Computed values

| Crystal | Symmetry | Case | Method | Remark | Result |
|---|---|---|---|---|---|
| Cd2ZnS3 | Imm2 | - | DFT-r2SCAN | - | formation energy -0.86 eV per atom |
| Tb4Rh7As6 (110) | Im-3m | - | DFT-r2SCAN | - | surface energy 1.48 J/m² |
| Sc6IrAg5 | Cmmm | (132) surface | DFT-r2SCAN | - | surface energy 1.24 J/m² |
| CsErW2O8 | C2/c | - | DFT-r2SCAN | - | depth of the self-trapped hole's level 1.61 eV; hole self-trapping energy 0.533 eV |
| CuHgInTe3 | C2221 | neutral Cu vacancy | r2SCAN+rVV10 | - | change of the net moment by a vacancy 0.00 μB |
| Hf3BN2 | Immm | dilute Y solute | DFT-r2SCAN | - | heat of solution of Y 0.46 eV; heat of solution of Y at saturation 1.02 eV; change of volume by one atom of Y 5.6 Å³ |
| SrB2S4 (001) | P21/c | - | DFT-r2SCAN | - | surface energy 0.39 J/m² |
| LiNbO3-type ZnSnO3 | R3c | - | r2SCAN, Reuss's bound at 300 K | - | Reuss bulk modulus at 300 K by r2SCAN 185.3 GPa |
| ZrTiN2 | R-3m | - | DFT-PBEsol | - | formation energy -1.88 eV per atom |
| Mg2Ag5Cd5 | C2/m | - | DFT-r2SCAN | - | bulk modulus 77 GPa |
| Mg2NbN3 | Cmcm | - | HSE06+D3 | - | volume 11.8 Å³ per atom |
| ZrMo3B2C2 | Amm2 | - | DFT-r2SCAN | - | density 8.02 g/cm³; energy above competing phases 63 meV/atom; cohesive energy 6.77 eV/atom; states at Fermi level 0.32 per eV per atom |
| Bi7Ta3O18 | C2/m | (110) surface | DFT-r2SCAN | - | surface energy 0.81 J/m² |
| CuMgInTe3 | C2221 | - | DFT-HSE06 | - | computed least direct gap 1.50 eV |
| Li17RhTa18O36 | P-3m1 | - | DFT-r2SCAN | - | computed band gap 1.81 eV |
| KAg2NbSe4 | Ama2 | - | r2SCAN+rVV10, harmonic | - | lowest optical phonon at Γ (negative if imaginary) by r2SCAN 14 cm⁻¹; highest phonon at Γ without the LO shift by r2SCAN 316 cm⁻¹; lowest phonon among the waves that double the cell (negative if imaginary) by r2SCAN -25 cm⁻¹; most imaginary phonon (negative, or 0 if there is none) by r2SCAN -25 cm⁻¹; top of the phonon spectrum by r2SCAN 321 cm⁻¹ |
| Y4BSe3 | R-3m | - | DFT-r2SCAN | - | density 5.44 g/cm³; energy above competing phases 121 meV/atom; states at Fermi level 0.51 per eV per atom |
| Hf2NbC2 | C2/m | - | DFT-r2SCAN | - | elongation of the equilibrium shape 1.09; flatness of the equilibrium shape 1.044; share of the equilibrium shape on its main form of face 30 %; mean surface energy of the equilibrium shape 2.14 J/m²; formation energy of a 5 nm particle -0.520 eV per atom; sphericity of the equilibrium shape 0.87 |
| Pd4B (001) | C2/c | - | RPBE | on (001), next to Pd | barrier to splitting gaseous O2 in RPBE 0.30 eV |
| ScZr2N3 | Immm | - | RPBE | - | adsorption energy of H by RPBE 0.00 eV; adsorption energy of Cl by RPBE -2.04 eV; adsorption energy of H less that of Cl by RPBE 2.05 eV |
| Cs2AsTe3 (11-1) | P21/c | - | r2SCAN+rVV10 | - | ionization potential 3.80 eV |
| Zn2FeSbO6 | R3 | - | DFT-HSE06 | - | computed least direct gap 3.81 eV; density 6.33 g/cm³; energy above competing phases 30 meV/atom |
| Heusler-type trimanganese silicide (331) | - | - | DFT-r2SCAN | perhaps lowered by a distortion | surface energy 1.78 J/m² |
| MnPt2Se6 | P-31m | - | r2SCAN+rVV10 | the magnetic order is undecided | largest atomic moment 3.35 μB; magnetisation 0.19 T; size of the spin polarisation at Fermi level 69 %; lead of parallel spins over the best other order 2 meV per magnetic atom |